As–Se–S glass (38 at.% As, 29 at.% Se and 33 at.% S) by r2SCAN with HSE06's shift (remark: a learned potential made the glass; this method failed a lab check: Tauc gap, between like materials) -> calculated Eg (Tauc) 1.89 eV
Si₀.₅₄Y₀.₄B₀.₀₆Ox glass by r2SCAN with HSE06's shift (remark: a learned potential made the glass) -> calculated Eg (Tauc) 6.46 eV, refractive index at 633 nm 1.710
Si₀.₅₃B₀.₁₉Y₀.₁₈Zr₀.₁Ox glass by r2SCAN with HSE06's shift (remark: a learned potential made the glass) -> calculated Eg (Tauc) 6.12 eV, refractive index at 633 nm 1.642
Si-Al-O-N glass (cation ratio Si:Al = 51:49, N/(N+O) = 0.46) by r2SCAN with HSE06's shift (remark: a learned potential made the glass) -> calculated Eg (Tauc) 5.13 eV, refractive index at 633 nm 1.820